| Compound | Symmetry | Functional | Film's extinction coefficient k at 532 nm | Film's refractive index n at 532 nm |
|---|---|---|---|---|
| Aurivillius-phase lead bismuth niobate | #36 | r2SCAN with the gap of HSE06, with independent particles | 0.00 | 2.45 |
| LiGeTe2 | #2 | r2SCAN with the gap of HSE06, with independent particles | 0.58 | 3.31 |
| RbBiZnTe3 | Cmcm | r2SCAN with the gap of HSE06, with independent particles | 1.21 | 3.69 |
| chalcopyrite copper gallium telluride | - | r2SCAN with the gap of HSE06, with independent particles | 1.31 | 4.22 |